Simulation summary

- La3Cu3Bi4 in I-43d: AMSET without the carriers' screening of phonons (r²SCAN's bands fitted to HSE06's, with spin-orbit coupling) share of polar phonons in the pure crystal's scattering of electrons at 600 K 98 %, ratio of the best axis's peak power factor with electrons at 600 K by AMSET to the worst axis's at that doping 1.0, peak power factor with electrons at 600 K by AMSET along the best axis 42.0 μW/(cm K²), conductivity with 10¹⁹ electrons per cm³ at 600 K by AMSET 374 S/cm, mobility with 10¹⁹ electrons per cm³ at 600 K by AMSET 199 cm²/(V s)